Calculated properties

According to PBEsol ΔSCF on r2SCAN+rVV10 geometries, a C atom (in C4H10BO2; bonded to 3 H and C; one of 2 alike) of the adsorbed product of the step O-H* + B(OEt)3 → O-B(OEt)2* + EtOH on α-cristobalite SiO₂ (101) with silanol number αOH = 4.9 nm⁻² (single silanols) (adsorbed at an areal density of 0.61/nm²) (remark: not checked against measurements; the product may have lower forms) has a core-level C 1s binding-energy shift (relative to C bonded to 3 H and C in gaseous B(OEt)3) of -0.24 eV. According to RPBE on r2SCAN+rVV10 geometries, (111)-oriented polar orthorhombic ZrO₂ (space group Pca2_1) between short-circuited (0001)-oriented ruthenium electrodes (6 cation planes thick, hcp Ru strained to fit the film, abrupt single-domain model, polarization counted from cubic fluorite, with 1/2 O removed and 1/2 N added for each outermost cation at its top interface) (remark: not checked against measurements; such voltages were far off in lab checks, mostly with the wrong sign) has a built-in voltage (top electron barrier minus bottom, at zero displacement field) of -0.19 V. At the r2SCAN+rVV10 level, a shorted capacitor of tetragonal (P4mm) PbZr0.5Ti0.5O3 (001) between TiC(001) electrodes (16 cation planes thick, ending in (Zr,Ti)O2 below and PbO above, ordered alloy, rock-salt TiC strained to fit the film, abrupt single-domain model, polarized away from the top interface, at the interface that the polarization points toward) (remark: not checked against measurements; the electrode is strained by up to 7.7%) shows an areal density of contacts from the film's Zr to the electrode's Ti of 12.6 per nm², a shortest length of contacts from the film's Zr to the electrode's Ti of 3.09 Å and a mean length of contacts from the film's Zr to the electrode's Ti of 3.09 Å. According to HSE06 hybrid DFT, Zr on Al's site next to interstitial H in alpha-Al2O3 (space group R-3c) (in its lowest form at each charge) (remark: not checked against measurements) has a change in formation energy at a hydrostatic volume change of -1.5% (charge 0) of 322 meV, a change in formation energy at a hydrostatic volume change of +1.5% (charge 0) of -311 meV, a change in formation energy at -2% biaxial strain in the (001) plane (charge 0) of 887 meV, a change in formation energy at +2% biaxial strain in the (001) plane (charge 0) of -847 meV, a change in formation energy at -1% strain under uniaxial stress along [100] in the most favourable orientation (charge 0) of 152 meV and a change in formation energy at +1% strain under uniaxial stress along [100] in the most favourable orientation (charge 0) of -152 meV. At the r2SCAN+rVV10 level, a parallel-plate capacitor of wurtzite-type Al₀.₆₇Sc₀.₃₃N(0001) with both Mo(110) plates grounded (8 cation planes thick, ordered alloy with zigzag chains of the rarer cation, bcc Mo strained to fit the film, abrupt single-domain model, with 1/3 N removed and 1/3 O added for each outermost cation at its top interface, polarized away from the top interface, planes counted from the interface that the polarization points away from) (remark: not checked against measurements) shows an out-of-plane polar cation-anion offset in cation plane 2 of 0.52 Å, an out-of-plane polar cation-anion offset in cation plane 3 of 0.52 Å, an out-of-plane polar cation-anion offset in cation plane 4 of 0.52 Å, an out-of-plane polar cation-anion offset in cation plane 5 of 0.52 Å, an out-of-plane polar cation-anion offset in cation plane 6 of 0.52 Å and an out-of-plane polar cation-anion offset in cation plane 7 of 0.51 Å. According to DD-RSH-CAM, a Re_Mg center in MgZn₃Se₄ (space group P4̄3m, no. 215) (alloy with ordered site occupancies) has a zero phonon line (electron capture at charge +2) of 2.43 eV, a relaxation energy (electron capture at charge +2) of 0.27 eV, a mean phonon energy (electron capture at charge +2) of 24 meV, a lower bound on the Huang Rhys factor (electron capture at charge +2) of 11.2, a classical barrier to nonradiative capture (electron capture at charge +2) of 4.37 eV and an emission peak if radiative (electron capture at charge +2) of 2.16 eV. At the rev-vdW-DF2 level, the Rh_Si defect in the topmost plane of the Si-terminated (021) surface of ZrSi₂ (c < a < b setting) shows a height of Rh above the clean surface's top atoms of 0.03 Å, a displacement of Rh from the lattice site of 0.09 Å, a distance from Rh to the nearest Si of 2.33 Å, a distance from Rh to the nearest Zr of 2.82 Å, a Bader charge of Rh of -1.04 e and a largest displacement of a host atom of 0.06 Å. According to HSE06 on r2SCAN geometries, V substituting for Si at the 90° Si-core basal Shockley partial in carborundum (space group P6₃mc, no. 186) (4H polytype, Burgers vector 1/3⟨1-100⟩, line along ⟨11-20⟩, glide plane (0001), core structure: glide set, with the single-period reconstruction, one defect per 12.3 Å of line) (remark: the same calculation in r2SCAN missed its lab check in Si) has a binding energy to the dislocation (positive if they attract, Fermi level 0.76 eV above the valence band) of 1.13 eV and a binding energy to the dislocation (positive if they attract, Fermi level 2.61 eV above the valence band) of 0.96 eV.